Simulation summary

## trigonal La$_3$Y$_2$LuO$_9$ in P3m1, No. 156, under biaxial strain of -2.25% in the (10-10) plane, other dimensions fixed
r2SCAN meta-GGA results
remark: doubtful
directionally averaged hole effective mass (harmonic mean): 3.914 mₑ

## trigonal LuCu$_2$As$_2$ in P-3m1, No. 164
r2SCAN meta-GGA results
E$_f$: -0.68 eV/atom